First-principles data

compound; space group; theory; calculated density [g/cm^3]; mean nearest-neighbor separation [Å]; unit-cell edge length a [Å]; unit-cell parameter b [Å]; c lattice constant [Å]; angle β between the conventional lattice vectors a and c [°]
GaAl2Sb2As; Cm; GGA-PBEsol; 4.559; 2.543; 18.41; 4.239; 8.481; 103.3
PdIr3Ge4; Pm; GGA-PBE; 12.53; 2.495; 5.633; 3.607; 6.349; 90.37